DFT results

rev-vdW-DF2 predicts that ordered W₀.₅Mo₀.₅GeSi [C2/m] has a density of states within about 0.2 eV of the Fermi level of 0.159 states/eV per atom.
MS2 gives a (001) slab of orthorhombic MnP (slab thickness = 8.8 Å) a density of states within about 0.2 eV of the Fermi level of 0.457 states/eV per atom, a spin polarisation near the Fermi level of -15.70 % and a largest spin moment on one atom of 2.374 μB.
LDA predicts that a (110) slab of Cr1 Ge2 Mn1 [Fm3̄m] (slab thickness = 4.1 Å) has a density of states within about 0.2 eV of the Fermi level of 0.755 states/eV per atom, a spin polarisation near the Fermi level of 10.24 % and a largest spin moment on one atom of 2.379 μB.
r2SCAN predicts that a (112̄0) slab of WC-type NbN [P6̄m2] (slab thickness = 11.8 Å) has a density of states within about 0.2 eV of the Fermi level of 0.396 states/eV per atom.
optB88-vdW predicts that S1 Se1 Ti1 [P3m1] has a density of states within about 0.2 eV of the Fermi level of 0.239 states/eV per atom and a mean Fermi velocity of 3.579 10⁵ m/s.
rSCAN predicts that a (0001) slab of D019 NbCo₃ (slab thickness = 6.2 Å) has a density of states within about 0.2 eV of the Fermi level of 1.652 states/eV per atom.
RPBE gives a (101̄0) slab of ordered Zr₀.₅Ti₀.₅N [R3̄m] (slab thickness = 3.6 Å) a density of states within about 0.2 eV of the Fermi level of 0.642 states/eV per atom.
r2SCAN gives a (001) slab of Mn1 Nb1 Si2 [P2₁] (slab thickness = 14.3 Å) a density of states within about 0.2 eV of the Fermi level of 0.507 states/eV per atom, a spin polarisation near the Fermi level of 1.59 % and a largest spin moment on one atom of 2.320 μB.
RPBE gives Sn [P63/mmc] (remark: doubtful) a density of states within about 0.2 eV of the Fermi level of 0.041 states/eV per atom.
LDA predicts that the (10-11) surface of Sn4As3 [R-3m] (10.7 Å film) (remark: doubtful) has a density of states within about 0.2 eV of the Fermi level of 0.357 states/eV per atom.
PBE predicts that a (100) slab of Si1 Ti1 [Cmmm] (slab thickness = 16.3 Å) (remark: doubtful) has a density of states within about 0.2 eV of the Fermi level of 0.581 states/eV per atom.
PBEsol gives a (111) slab of Ge2 Ru1 [Fm3̄m] (slab thickness = 16.9 Å) a density of states within about 0.2 eV of the Fermi level of 0.719 states/eV per atom.
PBEsol predicts that the (001) surface of Ti3CuAl2 [P2/m] (13.6 Å film) has a density of states within about 0.2 eV of the Fermi level of 0.999 states/eV per atom, a spin polarisation near the Fermi level of 1.73 % and a largest spin moment on one atom of 0.801 μB.
PBEsol predicts that a (112̄0) slab of C1 Ge1 Si2 [P3m1] (slab thickness = 5.1 Å) has a density of states within about 0.2 eV of the Fermi level of 0.440 states/eV per atom.
PBEsol gives a (100) slab of Nb1 O4 Ti1 [I4̄m2] (slab thickness = 3.9 Å) a density of states within about 0.2 eV of the Fermi level of 0.383 states/eV per atom.
PBE predicts that Ga2 Li1 Sc2 [P4/mbm] has a density of states within about 0.2 eV of the Fermi level of 0.743 states/eV per atom, a shear modulus (Hill average) of 34.88 GPa, a Young's modulus (Hill average) of 87.93 GPa, an elastic constant C11 of 88.46 GPa, an elastic constant C12 of 31.41 GPa and an elastic constant C13 of 56.51 GPa.
r2SCAN gives a (010) film of Ni4GeSi (about 10 Å thick (on the ordered crystal's own axes), with Sn for the outermost Ge) a density of states within about 0.2 eV of the Fermi level of 0.573 states/eV per atom.
rev-vdW-DF2 predicts that a (010) slab of Pd1 Pt1 Si2 [P2₁/m] (slab thickness = 3.6 Å) has a density of states within about 0.2 eV of the Fermi level of 0.617 states/eV per atom.
optB88-vdW predicts that a (110) film of AgSe (about 10 Å thick, with Te for the outermost Se) has a density of states within about 0.2 eV of the Fermi level of 0.887 states/eV per atom.
PBEsol predicts that a (010) slab of Ag2 Al5 Cu3 [C2/m] (slab thickness = 8.3 Å) has a density of states within about 0.2 eV of the Fermi level of 0.382 states/eV per atom.
LDA gives a sheet of HfSeTe [P3m1] (2 layers) a density of states within about 0.2 eV of the Fermi level of 0.237 states/eV per atom.
r2SCAN gives a (001) slab of Cu (slab thickness = 7.1 Å) a density of states within about 0.2 eV of the Fermi level of 0.346 states/eV per atom.
PBE gives Fe2 Pd1 Pt1 [I4/mmm] a density of states within about 0.2 eV of the Fermi level of 0.624 states/eV per atom, a mean Fermi velocity of 4.521 10⁵ m/s, a spin polarisation near the Fermi level of -44.28 % and a largest spin moment on one atom of 3.030 μB.
RPBE predicts that D019 Ti₃Sn has a density of states within about 0.2 eV of the Fermi level of 1.021 states/eV per atom.